Simulation summary

At the DFT-r2SCAN level, Ge2SnTe4 (C2/m) shows a minimum interatomic distance of 2.824 angstrom. According to DFT-r2SCAN, Y5ScN6 (C2/m) has a minimum interatomic distance of 2.362 angstrom. At the DFT-HSE06 level, Cs2TeO2F4 (C2/m) shows a minimum interatomic distance of 1.796 angstrom. According to DFT-r2SCAN, TiSiGe (P2/c) has a minimum interatomic distance of 2.484 angstrom. According to DFT-HSE06, BaWO4 (P21/m) has a minimum interatomic distance of 1.774 angstrom. According to DFT-r2SCAN, La6PS5 (C2/m) has a minimum interatomic distance of 2.932 angstrom. At the DFT-HSE06 level, Ag2SO3 (P21/c) shows a minimum interatomic distance of 1.499 angstrom. At the DFT-r2SCAN level, Pt7Ag5 (C2/m) shows a minimum interatomic distance of 2.734 angstrom. According to DFT-r2SCAN, Sr2CaZn9 (C2/m) has a minimum interatomic distance of 2.593 angstrom. According to DFT-r2SCAN, In2B2PAs3 (Cm) has a minimum interatomic distance of 2.064 angstrom. According to DFT-PBEsol, Ag5F3Br2 (C2/m) has a minimum interatomic distance of 2.354 angstrom. At the DFT-PBEsol level, RhCo3Ni2Al6 (C2/m) shows a minimum interatomic distance of 2.449 angstrom. According to DFT-HSE06, Sr2AlGeAs (P21/m) has a minimum interatomic distance of 2.367 angstrom. At the DFT-r2SCAN level, BaCuCrTe3 (P21/m) shows a minimum interatomic distance of 2.629 angstrom. At the DFT-r2SCAN level, the (10-11) surface of Ti2Ta (P6/mmm) (4.5 Å film) (remark: doubtful: the cells may differ in a second way, such as a distortion that only some of them made, so their differences needn't come from the stated change) shows a minimum interatomic distance of 2.568 angstrom. According to DFT-r2SCAN, Sc6Te2Se (C2/m) has a minimum interatomic distance of 2.620 angstrom. According to DFT-r2SCAN, BaAg3Sb2 (C2/m) has a minimum interatomic distance of 2.795 angstrom. At the DFT-r2SCAN level, La6PAs5 (C2/m) shows a minimum interatomic distance of 3.061 angstrom. At the DFT-HSE06 level, Li2NbO3 (C2/m) shows a minimum interatomic distance of 1.958 angstrom. According to DFT-HSE06, VNbO4 (P2/c) has a minimum interatomic distance of 1.884 angstrom. According to DFT-r2SCAN, Ca2ScCu9 (C2/m) has a minimum interatomic distance of 2.450 angstrom. At the DFT-r2SCAN level, Ti3Nb2C4 (C2/m) shows a minimum interatomic distance of 2.095 angstrom. According to DFT-r2SCAN, Ca2AgGaN (P21/m) has a minimum interatomic distance of 1.939 angstrom. According to DFT-HSE06, Mg2Cd3STe4 (Cm) has a minimum interatomic distance of 2.540 angstrom.